DFT results

Q: What does r2SCAN+rVV10 give for a 3-atom Mo cluster on the bare, p(2×2)-reconstructed Si(100) surface with buckled dimers (lowest-energy structure lying parallel to the surface) (remark: an atom lies within the surface; the flat form isn't level)?
A: The minimum intra-cluster Mo-Mo bond length is 2.24 Å, the nearest-neighbour distance to surface Si is 2.51 Å, the cluster net charge from Bader analysis is 1.02 e, the Hirshfeld-partitioned net spin moment on the supported cluster is 0.2 μB and the cluster adhesion energy referenced to the unrelaxed gas-phase cluster in its supported shape (positive means bound) is 9.82 eV.

Q: What does r2SCAN+rVV10 give for Ir(111)-supported Mo2 cluster (lowest-energy structure lying parallel to the surface)?
A: The minimum intra-cluster Mo-Mo bond length is 2.51 Å, the nearest-neighbour distance to surface Ir is 2.33 Å, the cluster net charge from Bader analysis is 1.28 e, the Hirshfeld-partitioned net spin moment on the supported cluster is 0.9 μB and the cluster adhesion energy referenced to the unrelaxed gas-phase cluster in its supported shape (positive means bound) is 7.78 eV.

Task: estimate the r2SCAN+rVV10 result for Mo5 cluster adsorbed on monolayer WS2 (most stable three-dimensional or standing geometry).
Answer: minimum intra-cluster Mo-Mo bond length 2.25 Å, nearest-neighbour distance to surface S 2.28 Å, cluster net charge from Bader analysis 1.57 e, Hirshfeld-partitioned net spin moment on the supported cluster 0.1 μB and cluster adhesion energy referenced to the unrelaxed gas-phase cluster in its supported shape (positive means bound) 4.75 eV

Q: What does r2SCAN+rVV10 give for a 4-atom Mo cluster on Ru(0001) (lowest flat-lying form)?
A: The minimum intra-cluster Mo-Mo bond length is 2.36 Å, the nearest-neighbour distance to surface Ru is 2.33 Å, the cluster net charge from Bader analysis is 1.34 e, the Hirshfeld-partitioned net spin moment on the supported cluster is 0.0 μB and the cluster adhesion energy referenced to the unrelaxed gas-phase cluster in its supported shape (positive means bound) is 15.05 eV.

Q: What does r2SCAN+rVV10 give for the clean α-MoO3(010) surface with an adsorbed Mo_4 cluster (most stable three-dimensional or standing geometry) (remark: an atom lies within the surface; the program warned about an electronic state)?
A: The minimum intra-cluster Mo-Mo bond length is 2.36 Å, the nearest-neighbour distance to surface O is 1.94 Å, the cluster net charge from Bader analysis is 4.89 e, the Hirshfeld-partitioned net spin moment on the supported cluster is 1.1 μB and the cluster adhesion energy referenced to the unrelaxed gas-phase cluster in its supported shape (positive means bound) is 14.60 eV.

Q: What does r2SCAN+rVV10 give for a 6-atom Mo cluster on Ta(110) (lowest flat-lying form)?
A: The minimum intra-cluster Mo-Mo bond length is 2.44 Å, the nearest-neighbour distance to surface Ta is 2.53 Å, the cluster net charge from Bader analysis is -1.91 e, the Hirshfeld-partitioned net spin moment on the supported cluster is 0.0 μB and the cluster adhesion energy referenced to the unrelaxed gas-phase cluster in its supported shape (positive means bound) is 21.59 eV.

Task: estimate the r2SCAN+rVV10 result for the Mo_2 cluster on a 1T-HfS2 monolayer (lowest-energy structure lying parallel to the surface).
Answer: minimum intra-cluster Mo-Mo bond length 2.17 Å, nearest-neighbour distance to surface S 2.39 Å, cluster net charge from Bader analysis 1.08 e, Hirshfeld-partitioned net spin moment on the supported cluster 0.0 μB and cluster adhesion energy referenced to the unrelaxed gas-phase cluster in its supported shape (positive means bound) 3.17 eV

Q: What does r2SCAN+rVV10 give for 4-atom molybdenum cluster on an unsupported MoS2 monolayer with one out of 16 upper-layer S atoms missing (most stable three-dimensional or standing geometry)?
A: The minimum intra-cluster Mo-Mo bond length is 2.16 Å, the nearest-neighbour distance to surface S is 2.42 Å, the cluster net charge from Bader analysis is 1.30 e, the Hirshfeld-partitioned net spin moment on the supported cluster is 0.2 μB and the cluster adhesion energy referenced to the unrelaxed gas-phase cluster in its supported shape (positive means bound) is 7.54 eV.

Task: estimate the r2SCAN+rVV10 result for a 2-atom molybdenum cluster supported on hydroxylated α-Al2O3(0001) bearing 15.3 bridging OH per square nanometre (lowest-energy structure lying parallel to the surface) (remark: the flat form isn't level).
Answer: minimum intra-cluster Mo-Mo bond length 2.01 Å, nearest-neighbour distance to surface O 2.27 Å, cluster net charge from Bader analysis 0.07 e, Hirshfeld-partitioned net spin moment on the supported cluster 0.1 μB and cluster adhesion energy referenced to the unrelaxed gas-phase cluster in its supported shape (positive means bound) 1.13 eV

Task: estimate the r2SCAN+rVV10 result for Mo_4 on TiN(111) whose next N layer is fully replaced by F (most stable three-dimensional or standing geometry) (remark: an idealized termination).
Answer: minimum intra-cluster Mo-Mo bond length 2.17 Å, nearest-neighbour distance to surface F 2.20 Å, cluster net charge from Bader analysis 0.95 e, Hirshfeld-partitioned net spin moment on the supported cluster 0.9 μB and cluster adhesion energy referenced to the unrelaxed gas-phase cluster in its supported shape (positive means bound) 1.64 eV

Task: estimate the r2SCAN+rVV10 result for a 3-atom Mo cluster on bare TiC(100) (lowest flat-lying form).
Answer: minimum intra-cluster Mo-Mo bond length 2.19 Å, nearest-neighbour distance to surface C 2.00 Å, cluster net charge from Bader analysis 1.09 e, Hirshfeld-partitioned net spin moment on the supported cluster 0.0 μB and cluster adhesion energy referenced to the unrelaxed gas-phase cluster in its supported shape (positive means bound) 8.22 eV

Q: What does r2SCAN+rVV10 give for a 5-atom Mo cluster on bare C54-TiSi2(001) (lowest heaped or upright form) (remark: the thin slab distorts; the surface is metastable, as it has a lower form)?
A: The minimum intra-cluster Mo-Mo bond length is 2.42 Å, the nearest-neighbour distance to surface Si is 2.42 Å, the cluster net charge from Bader analysis is -0.46 e, the Hirshfeld-partitioned net spin moment on the supported cluster is 0.0 μB and the cluster adhesion energy referenced to the unrelaxed gas-phase cluster in its supported shape (positive means bound) is 15.01 eV.

Q: What does r2SCAN+rVV10 give for a cluster of 6 Mo atoms on the bare ZrN(100) surface (lowest-energy structure lying parallel to the surface)?
A: The minimum intra-cluster Mo-Mo bond length is 2.33 Å, the nearest-neighbour distance to surface N is 2.05 Å, the cluster net charge from Bader analysis is -0.44 e, the Hirshfeld-partitioned net spin moment on the supported cluster is 3.0 μB and the cluster adhesion energy referenced to the unrelaxed gas-phase cluster in its supported shape (positive means bound) is 14.40 eV.

Q: What does r2SCAN+rVV10 give for a 2-atom Mo cluster on bare TaC(100) (lowest flat-lying form)?
A: The minimum intra-cluster Mo-Mo bond length is 2.23 Å, the nearest-neighbour distance to surface C is 1.99 Å, the cluster net charge from Bader analysis is 0.25 e, the Hirshfeld-partitioned net spin moment on the supported cluster is 0.2 μB and the cluster adhesion energy referenced to the unrelaxed gas-phase cluster in its supported shape (positive means bound) is 5.51 eV.